Calculated properties

the reaction H2O* + I* → HI* + OH* on Si-terminated NbSi2(10-12) was studied in rev-vdW-DF2, where its O-H bond length in the transition state (breaking bond) equals 1.39 Å, its H–I distance in the transition state, forming bond equals 1.80 Å, its imaginary frequency of the transition state (magnitude, rigid slab) equals 427 1/cm, its net adsorbate charge at the transition state from Bader analysis equals -0.67 e and its ΔZPE‡ (forward) equals -0.15 eV. An In atom (neighbours O at 2.04, 2.05 and 2.11 Å; nearest metal Ga at 3.02 Å; 1.97 Å from the defect) at an O vacancy holding one H (charge 0; as H on metal; the missing O was bonded to 3 Ga; nearest metals Ga at 1.8 Å, In at 2.0 Å, Ga at 2.7 Å, Ga at 3.3 Å and Ga at 3.4 Å) in amorphous InGaO_x (In/Ga = 1/1) was studied in r2SCAN (remark: not checked against measurements; a learned potential made the glass; this method's Ga and In couplings were 30 to 70% too small in two measured radicals; the isotropic part lacks core polarization; this form is never the stable one in HSE06), where its isotropic hyperfine constant A_iso of ¹¹⁵In equals 759 MHz, its ¹¹⁵In hyperfine coupling tensor principal component (smallest in magnitude) equals 685 MHz, its intermediate-magnitude principal value of the ¹¹⁵In hyperfine tensor equals 696 MHz and its ¹¹⁵In hyperfine interaction along the principal axis of strongest coupling equals 896 MHz. Within r2SCAN ΔSCF on r2SCAN+rVV10 geometries, a surface Ir atom (bonded to 9 Ir, and to Ga of the adsorbate; level with the adsorbate-free surface's top heavy atom) beside intact adsorbed GaCl3 on clean Ir(111) (adsorbed at a surface density of 0.98 × 10¹⁴ per cm²) (remark: its lab check passed, but had no case like this; at best metastable, as a reacted form is lower) is found to have an Ir 4f7/2 core-level binding energy relative to EF (calibrated against one experimental peak) of 60.43 eV, an iridium 4f7/2 core-electron binding energy shift (ΔCEBE) from the same level in the substrate of -0.38 eV, an Ir 4f7/2 core-level shift excluding final-state screening, relative to the same line of the substrate of -0.53 eV and an Ir 4f7/2 core-level shift from the substrate line (final-state part only) of 0.15 eV. Within r2SCAN, a Zn atom (bonded to 4 O; 3.81 Å from the defect) at interstitial H (charge -1; as H on metal; nearest metals Zn at 1.7 Å, Zn at 1.7 Å, Ga at 2.8 Å, Zn at 3.4 Å and Ga at 3.5 Å) in amorphous InGaZnO4 (remark: not checked against measurements; a learned potential made the glass; usually not the lowest form at this charge; includes a lasting rearrangement of the glass; without the cell's charged background, about 0.2 eV higher per unit of positive charge; with the core hole its sign may differ) is found to have a Zn 1s binding energy shift in the initial-state approximation, relative to the Zn mean in the pristine film of -0.27 eV and an initial-state chemical shift of the Zn 1s XPS binding energy from the same atom's defect-free value of 0.15 eV. GaS (3 ML, AbbA BccB CaaC stacking) (stacking order: bottom → top, anions: uppercase) was studied in optB86b-vdW (remark: not checked against measurements), where its theoretical VBM–CBM gap equals 1.90 eV. Within ωB97M-V/SMD//B3LYP-D4 with no outer waters, [MoO3(C2H3O2)]− in water (tetrahedral, singlet, ligand bound by 1 carboxyl O; ligand, in any protonation state: acetate) is found to have a q_IAO(Mo) of 1.86 e, an intrinsic atomic orbital charge on the acetate ligand of -0.56 e and a ⟨q_IAO(O_oxo)⟩ of -0.77 e. Within transition-state theory on rev-vdW-DF2//r2SCAN+rVV10, the reaction Ru(dmbd)(CO)3 → Ru(dmbd)(CO)2* + CO* (Ru(dmbd)(CO)3 = tricarbonyl(2,3-dimethylbutadiene)ruthenium) on clean Ru(0001) (1.01 nm² supercell, gas pressure 10 Pa) (remark: this method missed its lab check on sticking probabilities; an upper limit; no saddle was found) is found to have a log10 of the reactive sticking probability at 250 °C of 0.0. the initial complex of RhH(CO)4 with AlCl3 on the gas-phase ligand-exchange pathway to RhCl(CO)4 + AlHCl2 (singlet spin state) was studied in ωB97X-D3(BJ), where its r(Al–H) for the bond made in the reaction equals 2.99 Å and its Mayer bond order of the Al–H bond formed in the reaction equals 0.00. Within r2SCAN with HSE06 band edges, interstitial Si in ZrO2 [Pca21] (remark: a lower state may be missing; such peaks were too low in GaN) is found to have a free-to-bound emission peak (radiative hole capture, initial q = +2) of 2.10 eV. Within harmonic transition-state theory on RPBE//rev-vdW-DF2, the formation of Cp_ads and H_ads from CpH_ads on the N/Ti-terminated TiN(100) slab (remark: the reactant is unbound in this method, so this means little) is found to have a log10 k_fwd (s⁻¹) at 200 °C of 6.7, a log10 k_fwd (s⁻¹) at 300 °C of 7.7 and a log10 k_fwd (s⁻¹) at 400 °C of 8.5. MoF6 adsorbate on a fluorinated wurtzite-type ZnO(10-10) slab, 11.9 F atoms/nm² (coverage 0.75 per nm², reacted: split into MoOF5 (with O from the surface, on Zn) and F (on Zn), 1 Mo-F bond opened) was studied in r2SCAN+rVV10 (remark: not checked against measurements; the surface is metastable, as it has a lower form; other products may be lower), where its adsorption energy with surface reaction, referenced to the gas-phase molecule (exothermic negative) equals -1.88 eV. Within scalar-relativistic r2SCAN, a neutral Be atom interacting with a neutral Xe atom in vacuum (lowest-energy spin-unrestricted solution found) is found to have a net number of unpaired electrons at 1.5 Å of 0.00, a net number of unpaired electrons at 1.6 Å of 2, a net number of unpaired electrons at 1.8 Å of 0.00, a net number of unpaired electrons at 2 Å of 0.00, a net number of unpaired electrons at 2.2 Å of 0.00 and a net number of unpaired electrons at 2.4 Å of 0.00. An O atom (in a molecule with no bond to the surface; bonded to C; accepting an H bond from O) of intact adsorbed hexafluoroacetylacetone (enol) on amorphous SiO2 bearing 4.1 silicon-bound CH3 groups per square nanometer (adsorbed at a surface density of 0.69 × 10¹⁴ per cm²) was studied in r2SCAN on r2SCAN+rVV10 geometries (remark: one small patch, and a learned potential made the glass; at best metastable, as a reacted form is lower), where its ground-state Bader charge of O equals -1.14 e, its Bader atomic charge q(O) in the core-hole final state, hole charge counted equals -0.69 e and its gain in QTAIM electron population of the adsorbate due to the core hole (exaggerates the charge transfer) equals 0.08. Within r2SCAN, O-deficient, Gd-doped monoclinic HfO2 (P21/c), 12.5% of cation sites holding Gd and 3.12% of O sites empty for charge neutrality (zero stress, one Hf28Gd4O62 special quasirandom structure (SQS)) is found to have a direction-averaged clamped-strain static permittivity of 17.8, a lowest principal static κ at fixed strain of 15.3, a second-largest principal static permittivity at constant strain of 18.2 and a highest principal static k value at fixed strain of 19.8. Within r2SCAN, a peroxo species hosting self-trapped holes (charge state +2) in the amorphous phase of Ga2O3 (on atoms within a few Å of an O site at the top of the valence band, originally bonded to Ga at 1.76 Å, Ga at 1.83 Å, Fermi level at the conduction band minimum, against the perfect film) (remark: a learned potential made the glass; not checked against measurements, and a related check on crystals missed; one site in one model) is found to have a defect formation energy E^f[X^q] for q = +2 of 3.97 eV. The reaction N-H* + RuCp2 → N-Ru(C5H5)* + CpH (RuCp2 = bis(cyclopentadienyl)ruthenium) at a full inhibitor layer of acetylacetone (enol) (bound by Hacac + NH2* → C5H7O2* + NH3; 3.4 per nm²) on non-crystalline Si3N4 with 4.3 surface NH2 and 4.3 surface NH per square nanometer (slab cell with a surface area of 1.16 nm²) was studied in optB88-vdW//r2SCAN+rVV10 (remark: not checked against measurements; from a constrained structure, not a true saddle; its edge-sharing tetrahedra may be unusually reactive; one patch of a glass that a learned potential made; the slab has a lower form), where its ΔETS (vs. separated reactants) equals 5.49 eV, its activation energy Ea referenced to the adsorbed state equals 6.27 eV and its TS energy on the inhibited surface relative to that on the uninhibited surface, each at its best site equals 4.02 eV. the step in which adsorbed AlH(CH3)2Cl and adsorbed Ir(CO)3 react to give adsorbed Ir(CH3)(CO)3 and adsorbed AlH(CH3)Cl on Al/Ir-terminated IrAl(110) was studied in r2SCAN+rVV10//rev-vdW-DF2 (remark: the same calculation in rev-vdW-DF2 missed its lab check; a bond is so stretched that an adsorbate may be little more than its pieces), where its activation energy relative to the separately adsorbed reactants equals 1.66 eV. Within PBEsol, a perfect crystal of fcc Cu (pulled normal to (210) at 0 K with the lateral lattice held and no shear, in its smallest cell, which allows no slip, tension positive) is found to have a normal traction at 0% strain of 0.1 GPa, a normal traction at 3% strain of 6.1 GPa, a normal traction at 6% strain of 10.9 GPa, a normal traction at 9% strain of 14.7 GPa, a normal traction at 12% strain of 17.7 GPa and a normal traction at 15% strain of 19.8 GPa. Within PW6B95-D3(BJ)//ωB97X-D3(BJ), the reactant complex of the gas-phase insertion MoH2Cp2 + SiCl2 → MoH(SiHCl2)Cp2 (singlet spin state) (remark: not checked against measurements) is found to have a H − H(separated reactants) at 298 K of -75.5 kJ mol⁻¹. the aqueous equilibrium [Bi(H2O)8]³⁺ + HPO4²⁻ ⇌ [Bi(H2PO4)(OH)(H2O)4]⁺ + 3 H2O (ligand, in any protonation state: phosphate) was studied in r2SCAN-D4/SMD//B3LYP-D4 with 12 explicit outer waters (remark: the same calculation in ωB97M-V/SMD missed its lab check; the method's mean absolute error on like measurements is 1.9 log units), where its log₁₀ K_bind (25 °C) equals 4.0. The reaction Si-O + HF → Si-F + H-O of one molecule with one Si-O bond in a-SiO2 (1 OH per 6 Si, Si36O75H6 supercell) (a single typical 1.62 Å bond between the attacked Si (bound to 4 O) and the leaving O (bound to 2 Si, bond angle 142°)) was studied in r2SCAN+rVV10 (remark: barely checked against measurements; the glass is a bond-switching model; probably about 0.2 eV too low, to judge by coupled cluster on molecules), where its transition-state energy relative to the gas-phase molecule and pristine glass equals 0.78 eV and its barrier to reaction from the molecule's energetically most favourable state beside the bond equals 1.40 eV. magnesium-doped HfO2 in the polar Pca2_1 phase, Mg on 3.12% of cation sites with compensating V_O on 1.56% of O sites (epitaxially strained to the (001) plane of the polar phase at +1% biaxial strain, in its own lowest-energy orientation, single Hf31MgO63 SQS) was studied in r2SCAN (remark: not checked against measurements), where its shortest axis of the pseudocubic unit cell equals 5.008 Å, its length of the middle pseudocubic axis equals 5.078 Å and its max(apc, bpc, cpc) equals 5.291 Å. Within r2SCAN+rVV10//rev-vdW-DF2, the decomposition of adsorbed SiClN(C(CH3)(NCH3))(CH3) to adsorbed Me-amd and SiCl on Ni-terminated δ-phase Ni2Si(100) (lattice parameters b < a < c) (Me-amd: N,N'-dimethylacetamidinate) (remark: the same calculation in rev-vdW-DF2 missed its lab check) is found to have a transition-state energy relative to the adsorbed reactant of 0.70 eV. Within ωB97M-V//ωB97X-D3(BJ), the gas-phase dissociation IrCp(CO)(PMe3)⁻ → Ir(CO)(PMe3)⁻ + Cp (remark: not checked against measurements; the ion is at best metastable; a dipole-bound anion wouldn't show in this basis) is found to have a reaction energy for dissociation at 0 K of 2.85 eV.